First-principles data

amorphous HfO2 with 6.7 OH per nm², reaction O-H* + HfCl4 → O-HfCl3* + HCl (first ligand exchange), 1.19 nm² cell by ωB97M-V//r2SCAN+rVV10 (remark: not checked against measurements; one patch of a glass that a learned potential made) → precursor-state adsorption energy before reaction (negative = bound) -3.01 eV, reaction energy ΔE, separated reactants → separated products -1.65 eV, reaction energy ΔE, separated reactants → adsorbed products (before desorption) -1.92 eV, energy required to desorb the gaseous product 0.27 eV
amorphous 2:1:2 indium-gallium-zinc oxide, Ga atom (neighbours O at 1.81, 1.82, 1.86 and 1.91 Å; nearest metal Ga at 3.20 Å), defect-free quenched configuration #1 by LAK ΔSCF on r2SCAN geometries (remark: not checked against measurements; a learned potential made the glass) → XPS chemical shift ΔEb of the Ga 2p level relative to its mean in the defect-free film 0.29 eV
the aqueous cleavage of the Si-O bond of Si(OH)3-OH by H3PO4, 3 further explicit waters, etchant at 1 mol/L, an alternative to the lowest path found, associative path by LC-ωPBE-D3(BJ)/SMD//B3LYP-D4 (remark: this method missed its lab check) → ΔG‡(25 °C, largest rise from reactants or any earlier minimum) 60.0 kJ/mol
ZnInGaO₄ (indium gallium zinc oxide) (R3m, no. 160), lithium at an interstitial site, ordered structure, +1 charge state, defect concentration 1×10²⁰ cm⁻³, 300 K, RTA, electron-phonon scattering neglected by r2SCAN + T-matrix and Boltzmann transport (remark: this method missed its lab check on dopants that give free carriers; the defect's scattering is probably a little low; the real, disordered material conducts heat much less well) → cut-off frequency below which phonon modes account for 50% of the lattice heat conduction 1.5 THz, phonon MFP at 50% thermal conductivity accumulation 250 nm
Si₄O₅N₂ on Si(001), Si dangling bond (backed by three Si, a model of the Pb1 centre) near the interface, 1.0 Å into the Si from interface 2, total charge -1, reaction: Si-H → bare Si + H in a nearby bond by r2SCAN + harmonic transition-state theory (remark: one path at one site in one model; the products have a lower arrangement; a carrier stays in the bands, so the reacting atoms have another charge; only H's modes are counted, with one too many at the saddle; no tunnelling; the same calculation in HSE06 missed its lab check) → kr,H/kr,D at 125 °C 1.4, kr,H/kr,D at 400 °C 1.2
amorphous In-Ga-Zn oxide (In:Ga:Zn = 5:1:3), O atom (bonded to 4 In; 3.95 Å from the defect) at an O vacancy (charge +2; the missing O was bonded to 4 In; nearest metals In at 2.1 Å, In at 2.4 Å, In at 2.5 Å, In at 2.6 Å and Zn at 3.7 Å) by LAK on r2SCAN geometries (remark: such values missed their lab check; a learned potential made the glass; the sign means little, as η is near 1) → electric quadrupole coupling constant C_Q of the O-17 nucleus 2.02 MHz
gaseous Sr(O2CH), name: (formato)strontium by ωB97M-V//ωB97X-D3(BJ) → Sr 5s character of the excess-electron orbital in the relaxed anion 84 %, excess-electron MO fraction outside the free atoms' occupied AO shells (optimized anion) 13 %, r_rms (added-electron orbital, anion at its optimized geometry) 3.1 Å
alpha-Al2O3 (R-3c), interstitial H, charge 0, spin 1/2, about S6 symmetry, nucleus: Al with 6 O at 1.85 to 1.98 Å, 2.77 Å from the atom with the most spin, mean of 6 alike by r2SCAN on HSE06 geometries (remark: this charge is never the stable one) → quadrupole coupling constant CQ(²⁷Al) 1.66 MHz, local spin population from Voronoi analysis -0.001 electrons
a-SiO₂ with a surface OH coverage of 4.1 per nm², reaction [C2H3O2]* + MoOF4 → F* + [C2H3O2]MoOF3 at a full inhibitor layer of acetic acid (bound by AcOH + OH* → C2H3O2* + H2O; 3.4 per nm²), 1.45 nm² periodic slab, gas held at 10 Pa by transition-state theory on optB88-vdW//r2SCAN+rVV10 (remark: not checked against measurements; from a constrained structure, not a true saddle; one patch of a glass that a learned potential made; the slab has a lower form; with estimated vibrations) → Arrhenius activation energy for reaction from the adsorbed state (400 °C) 0.68 eV, log10 of the first-order rate constant for reaction of the adsorbed species, in s⁻¹, at 400 °C 8.2, log10 kr (reverse reaction, kr in s⁻¹) at 400 °C 7.0, log10 of the probability of reaction per gas-surface collision at 400 °C -1.7
O-deficient, In-doped monoclinic HfO₂ (P21/c), 6.25% of cation sites holding In and 1.56% of O sites empty for charge neutrality, fully relaxed Hf₃₀In₂O₆₃ supercell, one special quasi-random structure by GGA-PBEsol (remark: not checked against measurements) → shortest edge length of the pseudo-cubic unit cell 5.110 Å, intermediate pseudocubic lattice parameter 5.175 Å, long-axis lattice parameter of the pseudocubic cell 5.284 Å
antipolar orthorhombic (Pbca) Hf0.5Zr0.5O2 with Y on 12.5% of the cation sites, Ce on 6.25% of the cation sites and compensating vacancies on 3.12% of the O sites, stress-free, one quasi-random Hf13Zr13Y4Ce2O62 cell by HSE06 on r2SCAN+rVV10 geometries (remark: not checked against measurements) → calculated Eg (counting any defect levels) 3.3 eV
Cl_O in amorphous In-Ga-Zn-O (In:Ga:Zn = 5:1:6), site: O, original coordination: 4 Zn (1.91, 1.93, 1.94, 1.98 Å) by HSE (remark: a learned potential made the glass; not checked against measurements; one site in one model; in a larger cell the conduction band may take its electrons) → Ec − ε(−1/+1) -0.57 eV
polar orthorhombic (Pca21) Hf0.5Zr0.5O2 with Ca on 3.12% of the cation sites and compensating vacancies on 1.56% of the O sites, stress-free, one quasi-random Zr16Hf15CaO63 cell by r2SCAN+rVV10 → ρ 7.989 g/cm³, effective infrared-active mode frequency 304 cm-1
reaction Ni(tmeda)* → Ni* + tmeda* on Si-terminated NiSi2(111), tmeda: tetramethylethylenediamine by rev-vdW-DF2 (remark: this method puts whole depositions too far uphill) → energy of reaction with all species adsorbed separately 0.08 eV
wurtzite-structured Al₀.₆₇Sc₀.₃₃N(0001) thin film with hafnium (0001) top and bottom electrodes shorted together, single-domain film of 8 cation layers, zigzag-chain ordering of the minority cation, hcp Hf coherently strained to the film by HSE06 band edges on the r2SCAN+rVV10 line-up (remark: this method missed its lab check; an interface reacted; a band edge is near the Fermi level in r2SCAN+rVV10, so carriers may spill into the film) → Schottky barrier for electrons ΦBn (P away from the contact) 0.45 eV, electron injection barrier at the electrode to which the polarization points 1.20 eV, hole SBH at the interface on the tail side of the polarization vector 3.65 eV, hole Schottky barrier height with polarization pointing toward the interface 2.91 eV
solution-phase equilibrium [Sn(OH)₃(H₂O)₃]⁺ ⇄ [Sn(OH)₄(H₂O)₂] + H⁺ (solvent: water) by LC-ωPBE-D3(BJ)/SMD//B3LYP-D4 with no outer waters and a literature proton hydration energy (remark: the same calculation in ωB97M-V/SMD missed its lab check; the method's mean absolute error on like measurements is 4.1 log units) → −log₁₀ Ka (T = 25 °C) 1.5
aqueous conversion of [Ce(OH)3(H2O)4]⁺ (pentagonal bipyramidal, singlet) to [CeO(OH)(H2O)4]⁺ (octahedral, singlet), water in the balanced reaction taken as liquid by PBE0-D3(BJ)/SMD//B3LYP-D4 with no outer waters (remark: not checked against measurements) → standard Gibbs energy change at 25 °C -5.8 kJ/mol
wurtzite Al0.67Sc0.33N with Ga on 16.7% of the cation sites, (0001) film at +2% biaxial strain, one quasi-random Al24Sc16Ga8N48 cell by r2SCAN+rVV10 (remark: this method missed its lab check) → electromechanical coupling coefficient k_t² 28.9 %
an isolated pair of neutral Si and Mo atoms, lowest electronic state found, relative to the separate atoms by scalar-relativistic Hartree-Fock (remark: not checked against measurements) → E_int at R = 0.5 Å 1135.8 eV, E_int at R = 0.6 Å 644.1 eV, E_int at R = 0.7 Å 398.2 eV, E_int at R = 0.8 Å 258.2 eV, E_int at R = 0.9 Å 169.4 eV, E_int at R = 1 Å 110.6 eV
H-transfer step from adsorbed C₂H₄ to the Cu(111) surface, C₂H₄* → CH₂CH* + H* by r2SCAN+rVV10//rev-vdW-DF2 (remark: not checked against measurements) → energy of reaction with all species adsorbed separately 0.49 eV
interstitial H near the interface of SiO₂ on the polar faces of 4H-SiC, 1.0 Å into the 4H-SiC from interface 1, the Si face, (0001), of 4H-SiC against SiO2, bonded to 1 C + 1 Si at charge +1, bonded to 3 Si at charge -1 by r²SCAN (remark: one site in one model; shallow levels aren't counted; its depth differs with its charge) → stable charge state q at EF = EV (4H-SiC) 1 e, thermodynamically stable charge state with the Fermi level at the 4H-SiC CBM -1 e
1,3-dimethylimidazol-2-ylidene adsorbed on Si0.5Ge0.5(100)-(2×1), with one H on each dimer atom, coverage 0.82 per nm², reacted: C5H9N2 (with H from the surface, unbound) by ωB97M-V//r2SCAN+rVV10 (remark: not checked against measurements; one random arrangement of the alloy; other products may be lower) → reaction energy for chemisorption from the gas, with reaction at the surface (negative = exothermic) -0.86 eV
P_Al at the Σ5 (310)[001] STGB in L1₂ Al₃Sc, most stable site, solute coverage of 1 atom per 1.06 nm² by r²SCAN → closest P-Al separation at the solute atom 2.38 Å, closest P-Sc separation at the solute atom 2.62 Å, Voronoi cell volume of the P solute 16.0 Å3
an isolated pair of neutral He and Cs atoms, lowest electronic state found, classical scattering by the repulsive part of the potential, by centre-of-mass energy by scalar-relativistic PBE0 (remark: not checked against measurements) → transport cross-section σtr at E = 100 eV 2.06 Å², transport cross-section σtr at E = 300 eV 1.01 Å², transport cross-section σtr at E = 1000 eV 0.392 Å², transport cross-section σtr at E = 3000 eV 0.146 Å²